With r²SCAN+SOC, we obtain for a neutral Si vacancy (site 1 of 5) in Zr2Ti6Si7Ge (space group Cm) (32-atom cell) an average DOS within approximately ±0.4 eV of the Fermi level of 0.498 states/eV per atom.
With GGA-PBEsol, we obtain for V5Cu intermetallic (space group P2/m) (remark: doubtful: it relaxed to a cell whose proportions differ from the given one's by over 8%) an average DOS within approximately ±0.4 eV of the Fermi level of 1.201 states/eV per atom, a Hill shear modulus of 56.59 GPa, a Hill-averaged Young's modulus of 154.7 GPa, a ν (Hill average) of 0.366, a polycrystalline longitudinal sound velocity of 6.215 km/s and a S-wave velocity of the polycrystalline material of 2.853 km/s.
With GGA-PBEsol, we obtain for a manganese dopant on a cobalt site in L12-ordered CoPt3 (1 out of 8) an average DOS within approximately ±0.4 eV of the Fermi level of 1.279 states/eV per atom, a DOS spin polarization near EF of -41.21 %, a total spin moment ms of the cell of 23.3 μB and a maximum site-projected spin moment of 3.662 μB.
With r²SCAN, we obtain for Se substituting for Bi (8-fold site) in RuBi2O6 (space group C2/m) (1 in 8) an average DOS within approximately ±0.4 eV of the Fermi level of 0.367 states/eV per atom.
With HSE06, we obtain for Zn substituting for Ag in a sheet of Ag2TcBr6 (1 in 8) (remark: doubtful: the cells may differ in a second way, such as a distortion that only some of them made, so their differences needn't come from the stated change) an average DOS within approximately ±0.4 eV of the Fermi level of 0.412 states/eV per atom.
With r²SCAN, we obtain for a neutral Nb vacancy in HfTaNb (space group P3m1) (27-atom cell) an average DOS within approximately ±0.4 eV of the Fermi level of 1.165 states/eV per atom.
With SOGGA, we obtain for a hafnium dopant on a molybdenum site in beta-molybdenum digermanide (1 out of 16) an average DOS within approximately ±0.4 eV of the Fermi level of 0.301 states/eV per atom.
With r²SCAN, we obtain for Hf3STe5 (space group P3m1) an average DOS within approximately ±0.4 eV of the Fermi level of 0.170 states/eV per atom.
Calculations on Ti3GaCN (space group P-3m1) with HSE06 yield an average DOS within approximately ±0.4 eV of the Fermi level of 0.328 states/eV per atom.
Calculations on a palladium dopant on a nickel site in PtNiCu2 intermetallic (space group I4/mmm) (1 out of 8) with r²SCAN yield an average DOS within approximately ±0.4 eV of the Fermi level of 1.029 states/eV per atom, a DOS spin polarization near EF of -32.59 % and a maximum site-projected spin moment of 0.600 μB.
With MVS, we obtain for an ultrathin sheet of zirconium tin selenide (ZrSnSe4) an average DOS within approximately ±0.4 eV of the Fermi level of 0.093 states/eV per atom.
With GGA-PBEsol, we obtain for a neutral C vacancy (next to 3 Mo and 3 Ta) in Ta2WMoC4 (space group P3m1) (32-atom cell) an average DOS within approximately ±0.4 eV of the Fermi level of 0.406 states/eV per atom.
Calculations on a neutral H interstitial in Pt3Ag5 (space group R-3m) (32-atom cell) with HISS yield an average DOS within approximately ±0.4 eV of the Fermi level of 0.268 states/eV per atom.
Calculations on a beryllium dopant on a silicon site in Fe5B2Si (space group I4/mcm) (1 out of 4) with GGA-PBEsol (remark: doubtful: it relaxed to a cell whose proportions differ from the given one's by over 8%) yield an average DOS within approximately ±0.4 eV of the Fermi level of 0.880 states/eV per atom, a DOS spin polarization near EF of -39.94 %, a total spin moment ms of the cell of 32 μB and a maximum site-projected spin moment of 1.890 μB.
Calculations on MgHfPd2 intermetallic (space group Cmmm) with r²SCAN yield an average DOS within approximately ±0.4 eV of the Fermi level of 0.536 states/eV per atom.
Calculations on Pt substituting for Ge in hexagonal Mn3Ge (space group P63/mmc) (1 in 6) with GGA-PBEsol yield an average DOS within approximately ±0.4 eV of the Fermi level of 1.204 states/eV per atom, a DOS spin polarization near EF of 38.32 %, a total spin moment ms of the cell of 19.97 μB and a maximum site-projected spin moment of 1.535 μB.
Calculations on Zr substituting for Ti (site 4 of 4) in HfTi7N8 (space group C2/m) (1 in 21) with HSEsol (remark: doubtful: the cell isn't fully relaxed) yield an average DOS within approximately ±0.4 eV of the Fermi level of 0.312 states/eV per atom.
With r²SCAN+rVV10, we obtain for a sulfur dopant on a selenium site (site 2 of 3) in tantalum palladium selenide (Ta2PdSe6) (space group C2/m) (1 out of 18) an average DOS within approximately ±0.4 eV of the Fermi level of 0.150 states/eV per atom.
With GGA-PBEsol, we obtain for a cadmium dopant on an aluminum site in V6AlSn intermetallic (space group Pm-3) (1 out of 4) an average DOS within approximately ±0.4 eV of the Fermi level of 1.374 states/eV per atom.
With r²SCAN+SOC, we obtain for a tantalum dopant on a tungsten site in ordered W0.5Mo0.5Pd2 (space group P4/mmm) (1 out of 9) an average DOS within approximately ±0.4 eV of the Fermi level of 0.713 states/eV per atom.
Calculations on LaInAl (space group P31m) with r²SCAN+SOC yield an average DOS within approximately ±0.4 eV of the Fermi level of 0.555 states/eV per atom.
Calculations on ordered Pt2AgSe3.5S0.5 (space group C2) (well-separated dopants) with GFN1-xTB (tight binding) yield an average DOS within approximately ±0.4 eV of the Fermi level of 0.493 states/eV per atom and a binding energy Eb of the defect pair (negative for attraction) of 0.024 eV.
Calculations on Ge9Si2C (space group P3m1) with GFN1-xTB (tight binding) yield an average DOS within approximately ±0.4 eV of the Fermi level of 0.152 states/eV per atom.
Calculations on a neutral Pt vacancy (site 2 of 4) in V2Pt9Ag (space group P4/mmm) (24-atom cell) with r²SCAN yield an average DOS within approximately ±0.4 eV of the Fermi level of 0.839 states/eV per atom, a DOS spin polarization near EF of 29.40 %, a total spin moment ms of the cell of 4.071 μB and a maximum site-projected spin moment of 1.419 μB.